SiO2 on Si0.75Ge0.25(001) strained to Si, Si atom (bonded to 3 Si at 2.35 to 2.41 Å and 1 Ge at 2.58 Å; 3.6 Å from the defect's centre; 7.7 Å into the Si0.75Ge0.25 from the interface) at a Ge vacancy (charge 0; 7.7 Å into the Si0.75Ge0.25 from the interface) in a stack; PBEsol ΔSCF on HSE06 geometries (remark: atoms' shifts narrowly missed their lab check; one small model of the interface; the alloy is an ordered stand-in; the frozen core made Si's shifts 12% too large in test molecules); Si 2p core-level shift relative to the mean binding energy inside defect-free Si0.75Ge0.25: 0.03 eV; Si 2p binding energy shift due to initial-state effects, relative to the line averaged over the Si0.75Ge0.25 interior before the defect is introduced: 0.18 eV; total Si 2p BE shift minus its initial-state part (ref. mean line inside defect-free Si0.75Ge0.25): -0.15 eV
SiO2 on the (0001) and (000-1) surfaces of 4H-SiC, Si atom (bonded to 3 O at 1.60 to 1.61 Å and 1 F at 1.60 Å; bonded to the added F; 2.6 Å into the amorphous SiO2 from the interface at the Si face (0001) of 4H-SiC) at an O vacancy with added F (charge 0; spin moment 1 μB; 1.0 Å into the amorphous SiO2 from the interface at the Si face (0001) of 4H-SiC) in a stack; r2SCAN ΔSCF on HSE06 geometries (remark: atoms' shifts narrowly missed their lab check; one small model of the interface; the mean of any spin-split line; the frozen core made Si's shifts 12% too large in test molecules); Si 2p core-level shift relative to the same atom in the defect-free structure: 0.75 eV
C-type Y2O3, pair made of O-site F and Y-site Si, charge 0, on the Y site with 6 O at 2.25 to 2.33 Å, atom: Si with 3 O at 1.70 to 1.71 Å and 3 Y at 2.90 to 3.01 Å, part of the defect; HSE06 ΔSCF on r2SCAN geometries (remark: such values missed their lab check; the frozen core may make Si's shifts 10 to 20% too large); Si 2p core-level binding energy shift relative to substitutional Si on the Y site in charge state +1: -1.67 eV
4H-SiC, pair made of C on the Si site and C-site Cl, 4H polytype, charge +3, on the Si site with 4 C at 1.88 to 1.89 Å and the C site with 4 Si at 1.88 to 1.90 Å, atom: Si with 3 C at 1.82 Å and 1 Cl at 2.22 Å, 2.2 Å from the defect; HSE06 ΔSCF on r2SCAN geometries (remark: such values missed their lab check; the frozen core may make Si's shifts 10 to 20% too large); Si 2p XPS chemical shift vs. the equivalent site in the defect-free crystal: 2.02 eV; Si 2p BE shift referenced to the mean over Si sites in the pristine host: 2.00 eV
SiO2 on the polar faces of GaN, Si atom (bonded to 3 O at 1.54 to 1.57 Å; 2.4 Å from the defect's centre; 2.3 Å into the amorphous SiO2 from the interface at the Ga face (0001) of GaN) at an O vacancy (charge +2; 0.7 Å into the amorphous SiO2 from the interface at the Ga face (0001) of GaN) in a stack; HSE06 ΔSCF (remark: atoms' shifts narrowly missed their lab check; one small model of the interface; the frozen core made Si's shifts 12% too large in test molecules); Si 2p core-level shift relative to the same atom in the defect-free structure: 2.65 eV
SiO2/Si(110) interface, Si atom (bonded to 3 O at 1.62 to 1.65 Å and 1 Si at 2.43 Å; 1.4 Å from the defect's centre; 4.4 Å into the amorphous SiO2 from the interface) at an O vacancy (charge 0; 3.4 Å into the amorphous SiO2 from the interface) in a stack; HSE06 ΔSCF (remark: atoms' shifts narrowly missed their lab check; one small model of the interface; the frozen core made Si's shifts 12% too large in test molecules); Si 2p core-level shift relative to the same atom in the defect-free structure: -0.64 eV
Si4O5N2/Si(001) interface, Si atom (bonded to 1 H at 1.47 Å, 1 N at 1.71 Å and 2 Si at 2.33 to 2.35 Å; bonded to the added H; 1.2 Å into the Si from the interface) at interstitial H (charge 0; spin moment 1 μB; at the interface) in a stack; PBEsol ΔSCF on HSE06 geometries (remark: atoms' shifts narrowly missed their lab check; one small model of the interface; the mean of any spin-split line; atoms move off their sites; the frozen core made Si's shifts 12% too large in test molecules); binding-energy shift of the Si 2p photoemission line from its mean position in the defect-free Si interior: 0.38 eV
Hf0.5Zr0.5O2/SiO2/(001) Si heterostructure, Si atom (bonded to 4 O at 1.57 to 1.70 Å; 3.5 Å from the defect's centre; 0.9 Å into the amorphous Hf0.5Zr0.5O2 from the SiO2/Hf0.5Zr0.5O2 interface nearest the channel's lower face) at an O vacancy (charge +2; 2.3 Å into the amorphous SiO2 from the SiO2/Hf0.5Zr0.5O2 interface nearest the channel's lower face) in a stack; PBEsol ΔSCF on HSE06 geometries (remark: atoms' shifts narrowly missed their lab check; one small model of the interface; includes a wider rearrangement of the stack; atoms move off their sites; a final state kept from drawing electrons into an empty level; the frozen core made Si's shifts 12% too large in test molecules; includes this model's interface dipole); binding-energy shift of the Si 2p photoemission line from its mean position in the defect-free Si interior: 3.27 eV; initial-state Si 2p CLS vs. the mean line of the defect-free Si interior: 1.46 eV; Si 2p BE shift due to core-hole screening, relative to the mean line inside the Si in the absence of the defect: 1.81 eV
zinc-blende InP (F-43m), Be on In's site next to Si on In's site, charge 0, atom: Si with 4 P at 2.30 to 2.31 Å, part of the defect; r2SCAN ΔSCF (remark: such values missed their lab check; one k-point can split like atoms by about 0.3 eV; the frozen core may make Si's shifts 10 to 20% too large); Si 2p core-level binding energy shift relative to substitutional Si on the In site in charge state +1: -0.27 eV; initial-state Si 2p binding-energy shift with respect to the Si_In defect with charge +1: -0.27 eV; core-hole screening contribution to the Si 2p binding-energy shift with respect to substitutional Si_In with charge +1: 0.00 eV
SiO2 on the Si3N4 substrate, Si atom (bonded to 2 O at 1.60 to 1.62 Å and 2 N at 1.67 to 1.80 Å; bonded to the added O; 0.8 Å into the amorphous Si3N4 from the interface) at a Si dangling bond (backed by two N and one O) with added O (charge -1; 0.1 Å into the amorphous Si3N4 from the interface) in a stack; HSE06 ΔSCF (remark: atoms' shifts narrowly missed their lab check; one small model of the interface; a lower structure may be missing; the frozen core made Si's shifts 12% too large in test molecules); Si 2p core-level shift relative to the same atom in the defect-free structure: 0.17 eV
HfO2/SiO2 on Si0.75Ge0.25(001) pseudomorphically strained to Si, Si atom (bonded to 3 O at 1.59 to 1.90 Å and 1 Si at 2.35 Å; bonded to the added O; at the Si0.75Ge0.25/SiO2 interface at the channel's upper face) at a Si dangling bond (backed by one Ge, one O and one Si) with added O (charge +1; 0.2 Å into the Si0.75Ge0.25 from the Si0.75Ge0.25/SiO2 interface at the channel's upper face) in a stack; PBEsol ΔSCF on HSE06 geometries (remark: atoms' shifts narrowly missed their lab check; one small model of the interface; the alloy is an ordered stand-in; the defect has rebonded away from its first site; the frozen core made Si's shifts 12% too large in test molecules); Si 2p core-level shift relative to the mean binding energy inside defect-free Si0.75Ge0.25: 2.58 eV; Si 2p binding energy shift due to initial-state effects, relative to the line averaged over the Si0.75Ge0.25 interior before the defect is introduced: 1.83 eV; total Si 2p BE shift minus its initial-state part (ref. mean line inside defect-free Si0.75Ge0.25): 0.75 eV
C (Fd-3m), Al on C's site next to Si on C's site, charge +1, atom: Si with 3 C at 1.79 Å and 1 Al at 2.22 Å, part of the defect; r2SCAN ΔSCF (remark: such values missed their lab check; one k-point can split like atoms by about 0.3 eV; the frozen core may make Si's shifts 10 to 20% too large); Si 2p core-level binding energy shift relative to substitutional Si on the C site in charge state 0: 1.61 eV; initial-state Si 2p binding-energy shift with respect to the Si_C defect with charge 0: 1.98 eV; core-hole screening contribution to the Si 2p binding-energy shift with respect to substitutional Si_C with charge 0: -0.37 eV
baddeleyite (ZrO2), pair made of Zr-site Si and Zr-site Si, charge 0, atom: Si with 6 O at 1.76 to 1.88 Å, part of the defect; PBEsol ΔSCF on r2SCAN geometries (remark: such values missed their lab check; the frozen core may make Si's shifts 10 to 20% too large); Si 2p core-level binding energy shift relative to substitutional Si on the Zr site in charge state 0: 0.17 eV
a-HfO2-coated a-SiO2, Si atom (bonded to 1 H at 1.45 Å and 3 O at 1.63 to 1.64 Å; bonded to the added H; 0.6 Å into the amorphous SiO2 from the interface) at interstitial H (charge -1; 1.5 Å into the amorphous SiO2 from the interface) in a stack; HSE06 ΔSCF (remark: atoms' shifts narrowly missed their lab check; one small model of the interface; the frozen core made Si's shifts 12% too large in test molecules); Si 2p core-level shift relative to the same atom in the defect-free structure: -1.28 eV
a-Al2O3-coated a-SiO2, Si atom (bonded to 4 O at 1.60 to 1.62 Å; 3.4 Å from the defect's centre; 4.1 Å into the amorphous SiO2 from the interface) at interstitial H (charge +1; 3.3 Å into the amorphous SiO2 from the interface) in a stack; r2SCAN ΔSCF on HSE06 geometries (remark: atoms' shifts narrowly missed their lab check; one small model of the interface; the frozen core made Si's shifts 12% too large in test molecules); core-level shift (CLS) of Si 2p from its mean binding energy inside the pristine (defect-free) amorphous SiO2: 0.78 eV
pseudomorphic Si0.5Ge0.5 on Si(001), Si atom (bonded to 4 Si at 2.35 to 2.63 Å; 2.1 Å from the defect's centre; 1.0 Å into the Si0.5Ge0.5 from the interface) at a Si vacancy (charge -2; 2.1 Å into the Si0.5Ge0.5 from the interface) in a stack; r2SCAN ΔSCF on HSE06 geometries (remark: atoms' shifts narrowly missed their lab check; one small model of the interface; the frozen core made Si's shifts 12% too large in test molecules); Si 2p core-level shift relative to the mean binding energy inside defect-free Si0.5Ge0.5: -0.77 eV
(100)-oriented orthorhombic Hf0.5Zr0.5O2 on amorphous SiO2, Si atom (bonded to 4 O at 1.58 to 1.70 Å; 1.0 Å from the defect's centre; 1.0 Å into the amorphous SiO2 from the interface) at an O vacancy with added 2 H (charge +2; 0.7 Å into the amorphous SiO2 from the interface) in a stack; r2SCAN ΔSCF on HSE06 geometries (remark: atoms' shifts narrowly missed their lab check; one small model of the interface; the alloy is an ordered stand-in; includes a wider rearrangement of the stack; the frozen core made Si's shifts 12% too large in test molecules); core-level shift (CLS) of Si 2p from its mean binding energy inside the pristine (defect-free) amorphous SiO2: 0.54 eV
Si3N4 on Si(111), Si atom (bonded to 4 N at 1.69 to 1.90 Å; 3.3 Å from the defect's centre; 1.4 Å into the amorphous Si3N4 from the interface) at an N vacancy (charge +1; 1.2 Å into the amorphous Si3N4 from the interface) in a stack; HSE06 ΔSCF (remark: atoms' shifts narrowly missed their lab check; one small model of the interface; atoms move off their sites; the frozen core made Si's shifts 12% too large in test molecules); Si 2p core-level shift relative to the same atom in the defect-free structure: 0.85 eV
Si3N4/Al0.25Ga0.75N (polar faces), Si atom (bonded to 2 N at 1.81 to 1.84 Å and 2 Si at 2.25 to 2.31 Å; 1.1 Å from the defect's centre; 3.7 Å into the amorphous Si3N4 from the interface at the N face (000-1) of Al0.25Ga0.75N) at an N vacancy (charge 0; spin moment 1 μB; 3.7 Å into the amorphous Si3N4 from the interface at the N face (000-1) of Al0.25Ga0.75N) in a stack; PBEsol ΔSCF on HSE06 geometries (remark: atoms' shifts narrowly missed their lab check; one small model of the interface; the mean of any spin-split line; the carrier is trapped on other atoms nearby; the frozen core made Si's shifts 12% too large in test molecules); core-level shift (CLS) of Si 2p from its mean binding energy inside the pristine (defect-free) amorphous Si3N4: -0.96 eV